Calculated properties

formula	symmetry	functional	remark	mean bond length at the Zr site for 4-fold coordination [Å]
Hf2ZrTiO8	I-4	GGA-PBEsol	doubtful	2.051